Calculated properties

TASK on r2SCAN geometries predicts that Fd-3m Ge with [Se_Ge] = 1.4×10²¹ cm⁻³ (3.12% of lattice sites) (neutral dopants on a regular lattice, r2SCAN cell of the dopant-free crystal, SOC off, L valley used for the CBM) (remark: not checked against measurements; its carriers are neither clearly free nor bound) has a VBM energy of the doped crystal relative to the pristine VBM, after alignment at the host cores of -0.215 eV, an unfolded spectral weight of the valence band maximum of 93 % and a Se contribution to the valence band maximum of 3.6 %.
HSE06 gives zinc on the tin site (Zn(Sn)) in tetragonal rutile SnO2 (charge +1, spin 3/2, about Cs symmetry, nucleus: Zn with 3 O at 1.94 to 1.95 Å, part of the defect, 2.36 Å from the atom with the most spin) (remark: a lower, rearranged state exists; the isotropic part lacks core polarization) an isotropic hyperfine coupling constant of ⁶⁷Zn of -5.21 MHz and a b(⁶⁷Zn) (hyperfine convention A∥ = a + 2b) of 0.26 MHz.